crystal; symmetry; system; functional; remark; result
Al₄Ga₂P₅As; #156; -1.5% isotropic strain within the (0001) plane; GFN1-xTB (tight binding); -; "elastic strain energy 4.351 meV per atom; ⟨σ_∥⟩ (tension positive) -2.323 GPa"
B2 MnPd; Pm-3m; -2.4% biaxial strain in the (001) plane; DFT (r2SCAN); "not the ground state; doubtful"; elastic strain energy -8.430 meV per atom
Cd3SSe2; P3m1; +2.4% uniaxial strain along [0001]; DFT (r2SCAN); -; "elastic strain energy 2.864 meV per atom; applied uniaxial stress (σ > 0 for tension) 1.503 GPa"
ordered Zr₀.₂₅Ti₀.₇₅Se₃; #8; uniaxially strained by +0.5% along [100]; GFN1-xTB (tight binding); doubtful; "elastic strain energy 0.356 meV per atom; applied uniaxial stress (σ > 0 for tension) 1.265 GPa"
Po₃AsP; #13; +0.75% isotropic strain within the (100) plane; SCAN+rVV10; -; "elastic strain energy 0.178 meV per atom; ⟨σ_∥⟩ (tension positive) 0.414 GPa"
Ga2AlPAs2; Imm2; -2% biaxial strain in the (010) plane; DFT (PBEsol); -; "elastic strain energy 9.120 meV per atom; ⟨σ_∥⟩ (tension positive) -3.300 GPa"
Ga2S2Te; I41md; +1% uniaxial strain along [100]; DFT (PBEsol); -; "elastic strain energy 0.338 meV per atom; applied uniaxial stress (σ > 0 for tension) 0.529 GPa"
Li2O; Pnma; +1.5% uniaxial strain along [001], other dimensions held; PET-MAD-S 1.6+D3(BJ) (machine-learned potential); -; "elastic strain energy 0.865 meV per atom; applied uniaxial stress (σ > 0 for tension) 2.445 GPa"
potassium lithium chromium oxide KLiCrO₄; #82; +1% isotropic strain within the (001) plane; DFT (r2SCAN); -; "elastic strain energy 0.195 meV per atom; ⟨σ_∥⟩ (tension positive) 0.265 GPa"
PoSe₃; #229; +2.25% (001) biaxial strain, out-of-plane dimension fixed; DFT (r2SCAN); doubtful; elastic strain energy 11.56 meV per atom
Al₈PAs₅Sb₂; #160; +1% isotropic strain within the (112̄0) plane; GFN1-xTB (tight binding); -; "elastic strain energy 1.566 meV per atom; ⟨σ_∥⟩ (tension positive) 1.131 GPa"
Ni-Pd-Zn compound NiPdZn₁₀; #44; uniaxially strained by +1.5% along [010]; MACE-MPA-0 (machine-learned potential); -; "elastic strain energy 0.938 meV per atom; applied uniaxial stress (σ > 0 for tension) 1.402 GPa"
hexagonal NiSrO₃; -; uniaxially strained by +3% along [11̄00]; DFT (r2SCAN); -; "elastic strain energy 5.236 meV per atom; applied uniaxial stress (σ > 0 for tension) 4.582 GPa"
Zn₂Cu₄SiGeSe₆Te₂; #6; sheared by +1.8% between the [010] and [100] axes; PET-MAD-S 1.6 (machine-learned potential); -; "elastic strain energy 0.717 meV per atom; shear stress 0.567 GPa"
InAl5P3Sb3; P3m1; +0.8% biaxial strain in the (0001) plane; mBEEF; -; "elastic strain energy 1.343 meV per atom; ⟨σ_∥⟩ (tension positive) 1.089 GPa"
Mo₃NbSe₇Te; #156; +2% isotropic strain within the (0001) plane; r²SCAN+D3(BJ); -; "elastic strain energy 10.55 meV per atom; ⟨σ_∥⟩ (tension positive) 3.967 GPa"
lanthanum silver selenide LaAg₅Se₄; #12; +0.8% isotropic strain within the (100) plane; MACE-MPA-0 (machine-learned potential); -; "elastic strain energy 0.488 meV per atom; ⟨σ_∥⟩ (tension positive) 0.393 GPa"
Mg6Si2NF; Fm-3m; +1.6% biaxial strain in the (111) plane; TPSS; -; "elastic strain energy 3.453 meV per atom; ⟨σ_∥⟩ (tension positive) 2.225 GPa"
RbKBrI; P4/mmm; -1.6% biaxial strain in the (110) plane; PET-OMat-S+D3(BJ) (machine-learned potential); -; "elastic strain energy 2.547 meV per atom; ⟨σ_∥⟩ (tension positive) -0.636 GPa"
Ti-Pb compound Ti₅Pb₃; #193; uniaxially strained by -1.2% along [0001]; PET-OMat-S (machine-learned potential); -; "elastic strain energy 1.523 meV per atom; applied uniaxial stress (σ > 0 for tension) -1.942 GPa"
ZrAu3; Pmmn; -1.5% biaxial strain in the (010) plane; EAM (force field); doubtful: it relaxed to a cell whose proportions differ from the given one's by over 8%; "elastic strain energy 3.205 meV per atom; ⟨σ_∥⟩ (tension positive) -1.673 GPa"
Sc5Sb4S; Immm; -2.4% uniaxial strain along [010]; PET-MAD-S 1.6 (machine-learned potential); -; "elastic strain energy 7.164 meV per atom; applied uniaxial stress (σ > 0 for tension) -4.131 GPa"
NbTaSrBa₃O₉; #156; +3% isotropic strain within the (0001) plane; hybrid DFT (HSE06); doubtful: two programs disagree under PBEsol; elastic strain energy 15.72 meV per atom
La-Ir-Rh-Au compound La₄IrRh₃Au₂; #8; uniaxially strained by +1.5% along [100]; SevenNet-0 (machine-learned potential); -; "elastic strain energy 0.747 meV per atom; applied uniaxial stress (σ > 0 for tension) 0.661 GPa"